Simulation summary

According to r2SCAN+rVV10, triclinic C10H8ClMnN3O2 [No. 2] has an electrons per atom (filled shells, N 2p) of 3.2, a band centre from the valence band top (filled shells, N 2p) of -5.48 eV, an electrons per atom (filled shells, H 1s) of 0.7, a band centre from the valence band top (filled shells, H 1s) of -6.68 eV, an electrons per atom (filled shells, Cl 3p) of 5.7 and a band centre from the valence band top (filled shells, Cl 3p) of -2.46 eV.
According to r²SCAN, trigonal RuBiCaO6 [No. 163] has an electrons per atom (filled shells, O 2p) of 4.9 and a band centre from the valence band top (filled shells, O 2p) of -2.74 eV.
At the r²SCAN level, monoclinic In7Mg3 [No. 12] shows an electrons per atom (filled shells, In 5s) of 1.3, a band centre from the Fermi level (filled shells, In 5s) of -5.01 eV, an electrons per atom (filled shells, In 5p) of 2.2 and a band centre from the Fermi level (filled shells, In 5p) of -3.39 eV.
At the r²SCAN level, tetragonal Zn8Ta [No. 139] shows an electrons per atom (filled shells, Ta 5d) of 5.1, a band centre from the Fermi level (filled shells, Ta 5d) of -2.26 eV, an electrons per atom (filled shells, Zn 3d) of 10 and a band centre from the Fermi level (filled shells, Zn 3d) of -7.91 eV.
According to r2SCAN+U+rVV10, rhombohedral MoTlCl6 [No. 166] has an electrons per atom (filled shells, Tl 6s) of 2.0, a band centre from the valence band top (filled shells, Tl 6s) of -3.27 eV, an electrons per atom (filled shells, Tl 6p) of 0.7, an electrons per atom (filled shells, Mo 4d) of 4.4, an electrons per atom (filled shells, Cl 3p) of 5.3 and a band centre from the valence band top (filled shells, Cl 3p) of -2.35 eV.
At the r²SCAN level, WC-type ruthenium monoboride shows an electrons per atom (filled shells, Ru 4d) of 7.1, a band centre from the Fermi level (filled shells, Ru 4d) of -3.64 eV, an electrons per atom (filled shells, B 2p) of 2.2 and a band centre from the Fermi level (filled shells, B 2p) of -4.33 eV.
According to r2SCAN+rVV10, triclinic CuC12N4H8Br2 [No. 2] has an electrons per atom (filled shells, Cu 3d) of 9.4, a band centre from the valence band top (filled shells, Cu 3d) of -2.19 eV, an electrons per atom (filled shells, C 2p) of 2.6, a band centre from the valence band top (filled shells, C 2p) of -5.74 eV, an electrons per atom (filled shells, N 2p) of 3.4 and a band centre from the valence band top (filled shells, N 2p) of -4.60 eV.
At the r2SCAN+rVV10 level, tetragonal SnRh2Ba2Si [No. 99] shows an electrons per atom (filled shells, Sn 5p) of 3.2, a band centre from the Fermi level (filled shells, Sn 5p) of -2.60 eV, an electrons per atom (filled shells, Si 3p) of 3.0 and a band centre from the Fermi level (filled shells, Si 3p) of -3.06 eV.
According to r²SCAN, tetragonal Al3Zn4AuY2 [No. 115] has an electrons per atom (filled shells, Y 4d) of 2.4, a band centre from the Fermi level (filled shells, Y 4d) of -2.04 eV, an electrons per atom (filled shells, Au 5d) of 9.6, a band centre from the Fermi level (filled shells, Au 5d) of -5.00 eV, an electrons per atom (filled shells, Zn 3d) of 9.9 and a band centre from the Fermi level (filled shells, Zn 3d) of -7.64 eV.
According to r²SCAN, tetragonal RhYLa2Ca [No. 123] has an electrons per atom (filled shells, Rh 4d) of 8.3 and a band centre from the Fermi level (filled shells, Rh 4d) of -3.20 eV.
At the r²SCAN level, tetragonal Ga9Hf2Y [No. 123] shows an electrons per atom (filled shells, Ga 4p) of 2.0 and a band centre from the Fermi level (filled shells, Ga 4p) of -4.07 eV.
At the r²SCAN level, tetragonal FeCr4Nb5 [No. 123] shows an electrons per atom (filled shells, Nb 4d) of 4.2, a band centre from the Fermi level (filled shells, Nb 4d) of -2.27 eV, an electrons per atom (filled shells, Cr 3d) of 5.1, a band centre from the Fermi level (filled shells, Cr 3d) of -1.61 eV, an electrons per atom (filled shells, Fe 3d) of 6.8 and a band centre from the Fermi level (filled shells, Fe 3d) of -2.01 eV.
According to r²SCAN, tetragonal Ga4Ru5Zr [No. 123] has an electrons per atom (filled shells, Zr 4d) of 2.9, a band centre from the Fermi level (filled shells, Zr 4d) of -2.71 eV, an electrons per atom (filled shells, Ru 4d) of 7.4, a band centre from the Fermi level (filled shells, Ru 4d) of -2.09 eV, an electrons per atom (filled shells, Ga 4s) of 1.0 and a band centre from the Fermi level (filled shells, Ga 4s) of -7.35 eV.
According to r²SCAN, orthorhombic AlCo2Gd2 [No. 71] has an electrons per atom (filled shells, Gd 5d) of 2.3, a band centre from the Fermi level (filled shells, Gd 5d) of -1.98 eV, an electrons per atom (filled shells, Gd 4f) of 7.0, a band centre from the Fermi level (filled shells, Gd 4f) of -4.95 eV, an electrons per atom (filled shells, Co 3d) of 7.9 and a band centre from the Fermi level (filled shells, Co 3d) of -1.92 eV.
According to r²SCAN, orthorhombic PtTmSi [No. 62] has an electrons per atom (filled shells, Tm 5d) of 2.2, a band centre from the Fermi level (filled shells, Tm 5d) of -3.17 eV, an electrons per atom (filled shells, Pt 5d) of 8.9, a band centre from the Fermi level (filled shells, Pt 5d) of -4.16 eV, an electrons per atom (filled shells, Si 3p) of 3.0 and a band centre from the Fermi level (filled shells, Si 3p) of -3.55 eV.
According to r2SCAN+rVV10, tetragonal SnIn3Se4 [No. 139] has an electrons per atom (filled shells, Se 4p) of 4.4 and a band centre from the Fermi level (filled shells, Se 4p) of -3.79 eV.
According to r²SCAN, Ta5Pt3 [Cmmm] has an electrons per atom (filled shells, Ta 5d) of 4.0, a band centre from the Fermi level (filled shells, Ta 5d) of -2.46 eV, an electrons per atom (filled shells, Pt 5d) of 8.8 and a band centre from the Fermi level (filled shells, Pt 5d) of -4.24 eV.
According to r²SCAN, tetragonal CuPtNiHf [No. 119] has an electrons per atom (filled shells, Hf 5d) of 3.2, a band centre from the Fermi level (filled shells, Hf 5d) of -3.23 eV, an electrons per atom (filled shells, Ni 3d) of 8.9, a band centre from the Fermi level (filled shells, Ni 3d) of -1.76 eV, an electrons per atom (filled shells, Pt 5d) of 8.9 and a band centre from the Fermi level (filled shells, Pt 5d) of -4.04 eV.
At the r²SCAN level, tetragonal ordered Ta0.2Nb0.8Mo [No. 123] shows an electrons per atom (filled shells, Ta 5d) of 3.9, a band centre from the Fermi level (filled shells, Ta 5d) of -2.13 eV, an electrons per atom (filled shells, Nb 4d) of 4.1, a band centre from the Fermi level (filled shells, Nb 4d) of -2.10 eV, an electrons per atom (filled shells, Mo 4d) of 5.3 and a band centre from the Fermi level (filled shells, Mo 4d) of -2.01 eV.
According to r2SCAN+rVV10, orthorhombic Sn2InMnSe5 [No. 36] has an electrons per atom (filled shells, Mn 3d) of 5.3, a band centre from the Fermi level (filled shells, Mn 3d) of -3.39 eV, an electrons per atom (filled shells, In 5s) of 1.0, a band centre from the Fermi level (filled shells, In 5s) of -6.81 eV, an electrons per atom (filled shells, In 5p) of 1.7 and an electrons per atom (filled shells, Sn 5s) of 1.8.
At the r²SCAN level, MgSi [P21/m] shows an electrons per atom (filled shells, Si 3p) of 3.6 and a band centre from the Fermi level (filled shells, Si 3p) of -3.47 eV.
At the r2SCAN+rVV10 level, rhombohedral Pu3NpRb3S8 [No. 166] shows an electrons per atom (filled shells, Rb 4p) of 6.0, a band centre from the valence band top (filled shells, Rb 4p) of -11.44 eV, an electrons per atom (filled shells, Np 6d) of 2.3, an electrons per atom (filled shells, Np 5f) of 3.9, a band centre from the valence band top (filled shells, Np 5f) of -1.43 eV and an electrons per atom (filled shells, Pu 6d) of 2.0.
At the r²SCAN level, orthorhombic PdYb [No. 62] shows an electrons per atom (filled shells, Yb 5d) of 1.6, a band centre from the Fermi level (filled shells, Yb 5d) of -2.44 eV, an electrons per atom (filled shells, Yb 4f) of 13.6, a band centre from the Fermi level (filled shells, Yb 4f) of -0.63 eV, an electrons per atom (filled shells, Pd 4d) of 9.3 and a band centre from the Fermi level (filled shells, Pd 4d) of -3.11 eV.
According to r2SCAN+rVV10, monoclinic C5H6O7U [No. 4] has an electrons per atom (filled shells, C 2p) of 2.5, a band centre from the valence band top (filled shells, C 2p) of -4.42 eV, an electrons per atom (filled shells, O 2p) of 4.5 and a band centre from the valence band top (filled shells, O 2p) of -2.71 eV.
At the r2SCAN+rVV10 level, monoclinic V2PaTl3Se6 [No. 12] shows an electrons per atom (filled shells, Tl 6s) of 1.8, a band centre from the valence band top (filled shells, Tl 6s) of -5.26 eV, an electrons per atom (filled shells, Tl 6p) of 1.0, an electrons per atom (filled shells, Pa 6d) of 2.8, an electrons per atom (filled shells, Pa 5f) of 1.7 and a band centre from the valence band top (filled shells, Pa 5f) of -1.55 eV.
At the r²SCAN level, tetragonal K2SbF6 [No. 136] shows an electrons per atom (filled shells, K 3p) of 6.0, a band centre from the valence band top (filled shells, K 3p) of -13.19 eV, an electrons per atom (filled shells, Sb 5s) of 1.3, a band centre from the valence band top (filled shells, Sb 5s) of -7.26 eV, an electrons per atom (filled shells, Sb 5p) of 0.9 and a band centre from the valence band top (filled shells, Sb 5p) of -7.08 eV.
According to r2SCAN+rVV10, triclinic C18H10FeN4 [No. 2] has an electrons per atom (filled shells, Fe 3d) of 6.7, a band centre from the valence band top (filled shells, Fe 3d) of -0.56 eV, an electrons per atom (filled shells, C 2p) of 2.7, a band centre from the valence band top (filled shells, C 2p) of -5.53 eV, an electrons per atom (filled shells, N 2p) of 3.5 and a band centre from the valence band top (filled shells, N 2p) of -4.28 eV.
At the r²SCAN level, rhombohedral SnIn2Pd4Ba [No. 166] shows an electrons per atom (filled shells, Ba 5p) of 6.0, a band centre from the Fermi level (filled shells, Ba 5p) of -13.70 eV, an electrons per atom (filled shells, Pd 4d) of 9.4, a band centre from the Fermi level (filled shells, Pd 4d) of -3.10 eV, an electrons per atom (filled shells, In 5s) of 1.3 and a band centre from the Fermi level (filled shells, In 5s) of -5.71 eV.
At the r²SCAN level, Heusler InCu2Lu shows an electrons per atom (filled shells, Lu 5d) of 2.6, a band centre from the Fermi level (filled shells, Lu 5d) of -2.58 eV, an electrons per atom (filled shells, Lu 4f) of 14, a band centre from the Fermi level (filled shells, Lu 4f) of -4.82 eV, an electrons per atom (filled shells, Cu 3d) of 9.7 and a band centre from the Fermi level (filled shells, Cu 3d) of -3.22 eV.
At the r²SCAN level, rhombohedral In3Pt2Li3 [No. 160] shows an electrons per atom (filled shells, Pt 5d) of 9.1, a band centre from the Fermi level (filled shells, Pt 5d) of -3.34 eV, an electrons per atom (filled shells, In 5s) of 1.2, a band centre from the Fermi level (filled shells, In 5s) of -6.14 eV, an electrons per atom (filled shells, In 5p) of 2.4 and a band centre from the Fermi level (filled shells, In 5p) of -3.27 eV.
According to r²SCAN, monoclinic BiIr2Zr2As [No. 6] has an electrons per atom (filled shells, Bi 6p) of 3.5, a band centre from the valence band top (filled shells, Bi 6p) of -3.47 eV, an electrons per atom (filled shells, As 4s) of 1.6, a band centre from the valence band top (filled shells, As 4s) of -11.52 eV, an electrons per atom (filled shells, As 4p) of 3.7 and a band centre from the valence band top (filled shells, As 4p) of -3.74 eV.
According to r²SCAN, Y2Cu2Au [P4/mbm] has an electrons per atom (filled shells, Y 4d) of 2.2, a band centre from the Fermi level (filled shells, Y 4d) of -2.30 eV, an electrons per atom (filled shells, Cu 3d) of 9.7, a band centre from the Fermi level (filled shells, Cu 3d) of -3.46 eV, an electrons per atom (filled shells, Au 5d) of 9.6 and a band centre from the Fermi level (filled shells, Au 5d) of -4.70 eV.